Calculated properties

Compound & Symmetry & measured & Functional & Formation energy [eV per atom] \\
\hline
nickel oxide (Ni$_2$O$_3$) & Ia-3 & Ni2O3 (phase not stated): formation enthalpy = -489.5 kJ/mol & r2SCAN+U & -0.9 \\
PbFePuO5 & C2/c & - & r2SCAN+U & -2.2 \\
La-Pt-Sn compound La$_3$Pt$_2$Sn$_4$ & C2/m & - & DFT (r2SCAN) & -1.0 \\
Y-Co-Pd-Ga compound YCoPd$_2$Ga$_4$ & R-3m & - & DFT (r2SCAN) & -0.6 \\
CePt2GeSi & P4/nmm & - & DFT (r2SCAN) & -1.1 \\
KMnH2BP2O9 & P21/c, #14 & - & r2SCAN+U & -2.3 \\
CuMg$_2$PtSc$_2$Zn$_2$ & P-4m2 & - & DFT (r2SCAN) & -0.5 \\
yttrium nickel ruthenium arsenide (Y$_2$Ni$_3$RuAs$_4$) & P-4m2 & - & DFT (r2SCAN) & -0.8 \\
C$_{11}$H$_{14}$ClNO$_3$S & P-1 & - & r2SCAN+rVV10 & -0.3 \\
Y-Mg-Pt compound Y$_{17}$Mg$_{11}$Pt$_8$ & Pmmm & - & DFT (r2SCAN) & -0.7 \\
lanthanum silver bismuth antimonide (LaAgBiSb) & P4/nmm & - & r2SCAN+rVV10 & -0.8 \\
Sc3Te3Se & I4132 & - & r2SCAN+rVV10 & -1.5 \\